Calculated properties

am-SiO2 with a surface OH concentration of 4.1 per nm², N atom (in C7H11NZr; bonded to 2 C and Zr; accepting an H bond from O) of the adsorbed product of the step O-H* + O-Zr(C5H5)(NMe2)2* → (O)2Zr(C5H5)(NMe2)* + HNMe2 (earlier: ZrCp(NMe2)3 binds at O-H and loses NMe2 as HNMe2), coverage 0.69 per nm²; HSE06 ΔSCF on r2SCAN+rVV10 geometries (remark: not checked against measurements; one small patch, and a learned potential made the glass; the surface is metastable, as it has a lower form; the product may have lower forms); N 1s chemical shift relative to N bonded to 2 C and Zr in gaseous cyclopentadienyltris(dimethylamido)zirconium, averaged over 3 such atoms: 1.12 eV